Formula, Symmetry, Theory, Calculated E_gap [eV]
hexagonal FeTaN2, P6_3/mmc, r2SCAN, 0.00
orthorhombic Sc3O4F, Cmcm, DD-r²SCANH, 7.72
Bi13O20, P23, HSE06, 1.63
monoclinic Zn7(CN2)6(OH)F, Cm, DD-r²SCANH with spin-orbit coupling, 5.39